crystal  symmetry  functional  real part of the dielectric function at 633 nm  ε_2 at 633 nm
intermetallic Ta5NbRu6  Immm, orthorhombic  r2SCAN meta-GGA  10  30
Y2Pd2Al  C2/c  r2SCAN meta-GGA  -9.0  14